DFT results

compound & space group & functional & remark & result \\
\hline
EuZn$_{3}$ & Fm$\bar{3}$m & DFT-PBEsol & - & mean Fermi velocity ⟨v$_{F}$⟩ 2.562 10⁵ m/s; maximum spin magnetic moment on a single atom 6.444 Bohr magnetons \\
Au & Im$\bar{3}$m & DFT-PBEsol & - & mean Fermi velocity ⟨v$_{F}$⟩ 14.03 10⁵ m/s \\
TiS$_{2}$ & P$\bar{3}$m1 & PBE+D3(BJ) & - & mean Fermi velocity ⟨v$_{F}$⟩ 3.313 10⁵ m/s \\
B2 CoAl & Pm$\bar{3}$m & DFT (r2SCAN) & doubtful & mean Fermi velocity ⟨v$_{F}$⟩ 3.098 10⁵ m/s \\
hcp Co & P63/mmc & DFT-PBEsol & doubtful & mean Fermi velocity ⟨v$_{F}$⟩ 3.387 10⁵ m/s \\
L12 Fe$_{3}$Ni & Pm$\bar{3}$m & revPBE & doubtful & mean Fermi velocity ⟨v$_{F}$⟩ 2.591 10⁵ m/s \\
PdPt$_{3}$ & Pm$\bar{3}$m & DFT-PBE & doubtful & mean Fermi velocity ⟨v$_{F}$⟩ 2.767 10⁵ m/s \\
L11 NiCu & R$\bar{3}$m & DFT (r2SCAN) & - & mean Fermi velocity ⟨v$_{F}$⟩ 3.982 10⁵ m/s \\
ZrBr & R$\bar{3}$m & DFT (r2SCAN) & - & mean Fermi velocity ⟨v$_{F}$⟩ 1.846 10⁵ m/s \\
B2 MnPd & Pm-3m & DFT (r2SCAN) & not the ground state; doubtful & mean Fermi velocity ⟨v$_{F}$⟩ 5.513 10⁵ m/s \\
L12 Pd$_{3}$Fe & - & DFT-PBE & doubtful & mean Fermi velocity ⟨v$_{F}$⟩ 2.983 10⁵ m/s \\
NaYAgIn & P4mm & DFT-PBE & doubtful & mean Fermi velocity ⟨v$_{F}$⟩ 3.494 10⁵ m/s \\
Ni3Si & Pm-3m & DFT-PBE & - & mean Fermi velocity ⟨v$_{F}$⟩ 1.661 10⁵ m/s \\
Ac & Fm$\bar{3}$m & DFT (LDA) & doubtful & mean Fermi velocity ⟨v$_{F}$⟩ 3.544 10⁵ m/s \\
CeTiS$_{2}$ & R$\bar{3}$m & DFT-PBEsol & - & mean Fermi velocity ⟨v$_{F}$⟩ 2.147 10⁵ m/s \\
L12 TiPt$_{3}$ & - & DFT-PBEsol & - & mean Fermi velocity ⟨v$_{F}$⟩ 2.774 10⁵ m/s \\
TaSi & P6$_{3}$/mmc & DFT-PBEsol & doubtful & mean Fermi velocity ⟨v$_{F}$⟩ 3.871 10⁵ m/s \\
L12 PtCu$_{3}$ & - & DFT-PBE & doubtful & mean Fermi velocity ⟨v$_{F}$⟩ 5.367 10⁵ m/s \\
PdAu & P4/nmm & DFT (LDA) & - & mean Fermi velocity ⟨v$_{F}$⟩ 3.820 10⁵ m/s \\